Pd2NiAg3Sn2 in Pm, Au substituting for Pd (Au(Pd)) (site 2 of 2), on 1 of 8 sublattice sites
functional: MACE-MPA-0 (machine-learned potential)
energy of substitution: 0.47 eV